Computed values

ZrPtSe₂Te₂, 2D form; LDA (remark: doubtful); ionization potential 5.01 eV
Li3As (Fm-3m), (110) surface, 6.5 Å film; HSE03; ionization potential 4.45 eV